First-principles data

formula; symmetry; system; method; remark; result
hexagonal CeAuGe; P6_3mc, No. 186; -0.8% (11-20) biaxial strain; PBEsol; doubtful: the average over energy may be far from the value at the Fermi level itself, and can even change the other way; average DOS within approximately ±0.2 eV of the Fermi level 2.666 states/eV per atom
monoclinic Ru3AgCu4; Cm, No. 8; -; PBEsol; -; average DOS within approximately ±0.2 eV of the Fermi level 0.783 states/eV per atom
rhombohedral Y4Ag2InGa; R-3m, No. 166; -; r2SCAN; -; average DOS within approximately ±0.2 eV of the Fermi level 0.629 states/eV per atom
tetragonal HfCo4Ga3; I4/mmm, No. 139; -; mBEEF; -; average DOS within approximately ±0.2 eV of the Fermi level 0.543 states/eV per atom
tetragonal Ga4Bi3Sb; I4mm, No. 107; -; MS-B86bl; -; average DOS within approximately ±0.2 eV of the Fermi level 0.273 states/eV per atom
Pt; R-3m; -; HSE12s; -; "average DOS within approximately ±0.2 eV of the Fermi level 1.084 states/eV per atom; mean Fermi speed 5.891 10⁵ m/s"
rhombohedral Rh; R-3m, No. 166; pressure: 4.5 GPa; r2SCAN; -; "average DOS within approximately ±0.2 eV of the Fermi level 1.452 states/eV per atom; mean Fermi speed 4.186 10⁵ m/s"
CrNb4; I4/m; -; PBEsol; -; average DOS within approximately ±0.2 eV of the Fermi level 1.233 states/eV per atom
hexagonal W2AlC; P6_3/mmc, No. 194; [11-20], [0001] shear strain component = +3.38%; PBEsol; -; "average DOS within approximately ±0.2 eV of the Fermi level 0.639 states/eV per atom; energy relative to the unstrained structure 6.570 meV per atom; shearing stress (τ) 4.601 GPa"
Cr6InP; Pm-3; on the lattice of Cr6AlP; AM05; -; average DOS within approximately ±0.2 eV of the Fermi level 0.706 states/eV per atom
tetragonal Ba2CoAgN; P4/mmm, No. 123; -; r2SCAN+rVV10; -; average DOS within approximately ±0.2 eV of the Fermi level 0.437 states/eV per atom
tetragonal TaAg5; P4/mmm, No. 123; -; PBEsol+SOC; -; average DOS within approximately ±0.2 eV of the Fermi level 0.559 states/eV per atom
orthorhombic KAg3F6; Cmmm, No. 65; -; r2SCAN+D3(BJ); -; average DOS within approximately ±0.2 eV of the Fermi level 0.442 states/eV per atom
cubic LiO; Fm-3m, No. 225; -; PBEsol; -; "average DOS within approximately ±0.2 eV of the Fermi level 1.234 states/eV per atom; mean Fermi speed 2.533 10⁵ m/s; structural energy difference relative to the P63/mmc form 509.2 meV per atom"
rhombohedral WTiCSi; R3m, No. 160; -; r2SCAN; -; "average DOS within approximately ±0.2 eV of the Fermi level 0.706 states/eV per atom; mean Fermi speed 3.850 10⁵ m/s"
monoclinic Ta2Mo4C3; C2/m, No. 12; C2/m site ordering, fraction of unlike pairs = 50%; r2SCAN; -; average DOS within approximately ±0.2 eV of the Fermi level 0.405 states/eV per atom
tetragonal W4Ag; I4/m, No. 87; -; HISS; -; "average DOS within approximately ±0.2 eV of the Fermi level 0.473 states/eV per atom; VRH shear modulus G 94.73 GPa; Young's modulus (Voigt–Reuss–Hill average) 255.7 GPa; single-crystal elastic constant C11 410.2 GPa; single-crystal elastic constant C12 182.7 GPa; single-crystal elastic constant C13 233.6 GPa"
tetragonal Hf2Ge; I4/mcm, No. 140; +1.6% (110) biaxial strain, out-of-plane dimension fixed; WC; doubtful; average DOS within approximately ±0.2 eV of the Fermi level 0.427 states/eV per atom
TiRh4Al5; P4/mmm; -1.5% biaxial strain in the (001) plane; r2SCAN; -; "average DOS within approximately ±0.2 eV of the Fermi level 0.309 states/eV per atom; energy relative to the unstrained structure 5.200 meV per atom; mean in-plane normal stress in the tension-positive convention -3.973 GPa"
rhombohedral Ni2Se3; R-3, No. 148; -; vdW-DF3-opt1; -; average DOS within approximately ±0.2 eV of the Fermi level 0.604 states/eV per atom
orthorhombic Nb8Pd; Fmmm, No. 69; -; HSE06; -; average DOS within approximately ±0.2 eV of the Fermi level 0.759 states/eV per atom
orthorhombic NdRh2Cd; Pmma, No. 51; -; HSE06; -; average DOS within approximately ±0.2 eV of the Fermi level 0.493 states/eV per atom
Co3Pd2Pt3; P3m1; -; r2SCAN; -; "average DOS within approximately ±0.2 eV of the Fermi level 0.904 states/eV per atom; spin polarisation in the vicinity of the Fermi level -62.99 %; maximum local spin moment 2.164 μB"
orthorhombic Cu5Sn; Cmmm, No. 65; -; AM05; -; average DOS within approximately ±0.2 eV of the Fermi level 0.281 states/eV per atom
CoPd2Pt4; R3m; -; r2SCAN; -; "average DOS within approximately ±0.2 eV of the Fermi level 1.219 states/eV per atom; spin polarisation in the vicinity of the Fermi level -24.07 %; maximum local spin moment 2.167 μB"
orthorhombic Ti2Ru7; Fmmm, No. 69; -; r2SCAN+rVV10; -; average DOS within approximately ±0.2 eV of the Fermi level 1.204 states/eV per atom
trigonal Al3NiPt; P3m1, No. 156; -; LDA; -; average DOS within approximately ±0.2 eV of the Fermi level 0.206 states/eV per atom
Fe3Co4Ge; P4/mmm; -; TM; -; "average DOS within approximately ±0.2 eV of the Fermi level 0.621 states/eV per atom; spin polarisation in the vicinity of the Fermi level -45.13 %; maximum local spin moment 2.850 μB"
monoclinic Mg2B3; C2/m, No. 12; -; PBEsol; -; average DOS within approximately ±0.2 eV of the Fermi level 0.430 states/eV per atom
hexagonal BaPt3Cu2; P6/mmm, No. 191; +1.2% [0001] uniaxial strain; LDA; -; "average DOS within approximately ±0.2 eV of the Fermi level 0.475 states/eV per atom; energy relative to the unstrained structure 1.246 meV per atom; uniaxial stress (+ tensile, − compressive) 2.360 GPa"
cubic Co3CuN; Pm-3m, No. 221; -; HSE06; -; "average DOS within approximately ±0.2 eV of the Fermi level 0.133 states/eV per atom; spin polarisation in the vicinity of the Fermi level -32.56 %; maximum local spin moment 1.893 μB"
hexagonal InBi; P-6m2, No. 187; -; WC; doubtful: the k-mesh, or the interpolation on it, may be too coarse; average DOS within approximately ±0.2 eV of the Fermi level 0.543 states/eV per atom